First-principles data

InGa3Se4 [P3m1]
functional: PBE+D3(BJ)
mean electron effective mass: 0.09 m_e

ZnCdSeTe [Pmm2], +2% uniaxial strain along [010]
functional: PBE+D4
mean electron effective mass: 0.06 m_e

Br2Cl3F3 [Cm], -2.4% uniaxial strain along [010]
functional: LDA
remark: doubtful: it relaxed to a cell whose proportions differ from the given one's by over 8%
mean electron effective mass: 0.91 m_e

MgZn3O4 [P3m1], under biaxial strain of -2.25% in the (10-10) plane
functional: vdW-DF-C09
mean electron effective mass: 0.20 m_e

GeSi5N8 [Pm], under biaxial strain of -1.2% in the (001) plane
functional: GFN1-xTB (tight binding)
mean electron effective mass: 0.84 m_e

SnSi4C5 [P3m1], [11-20] axis strained uniaxially by +1.5%
functional: PBEsol
mean electron effective mass: 0.42 m_e

Al5P2As3 [R3m], under biaxial strain of +0.5% in the (0001) plane
functional: r2SCAN
mean electron effective mass: 0.33 m_e

In2GaAl3N6 [Cm]
functional: PBE+D3(BJ)
mean electron effective mass: 0.20 m_e

Ga2AlN3 [P3m1], at 4 gigapascals
functional: PBEsol
mean electron effective mass: 0.23 m_e

NbVO5 [Cm]
functional: RPBE
mean electron effective mass: 1.46 m_e

NaPb2LaTi4O12 [P-42m]
functional: PBE
mean electron effective mass: 0.69 m_e

CsBiZr2O6 [P4/mmm]
functional: PBE
mean electron effective mass: 0.38 m_e

Hf4SO7 [P1], [010] axis strained uniaxially by +2%
functional: PBE
mean electron effective mass: 1.57 m_e

Ge2SnTiO6 [P4mm]
functional: PBEsol+U
mean electron effective mass: 0.48 m_e

CdZn3O4 [Pm]
functional: PBE
mean electron effective mass: 0.08 m_e

Mo2STe3 [P3m1]
functional: rev-vdW-DF2
remark: doubtful: the gap is so narrow that the bands may be inverted
mean electron effective mass: 0.83 m_e